DFT results

* ordered Ge0.5Sn0.25Si0.25O2 (P1): DFT-r2SCAN (remark: doubtful: it includes the strain energy of another functional's geometry) energy of mixing from GeSiO4 and GeSnO4 in the C2 structure -4.531 meV/atom